1. Y-Pt-In compound Y2PtIn in P4/mmm, (110) face, 7.5 Å film: r2SCAN+SOC work function Φ 3.55 eV
2. Au-Cu compound AuCu in I4_1/amd, (100) face, 11.3 Å film: vdW-DF3-opt2 work function Φ 4.97 eV
3. LaNiGe2 in Pnma, (001) surface, 10.5 Å film: PBEsol work function Φ 3.80 eV
4. InAl8 in I4/mmm, (100) surface, 4.4 Å film: HSE06 work function Φ 4.31 eV
5. Ba3LaO4 (barium lanthanum oxide) in I4/mmm, (100) face, 13.4 Å film: HSE06 work function Φ 2.50 eV
6. Ca-La-Zn compound CaLaZn in I4mm, (110) face, 5.1 Å film: r2SCAN work function Φ 2.98 eV
7. Hf-Cu-Zn compound Hf6CuZn5 in Immm, (001) face, 20.7 Å film: HSE03 work function Φ 4.38 eV
8. MoRu7 in P-6m2, (11-20) surface, 6.8 Å film: r2SCAN work function Φ 4.40 eV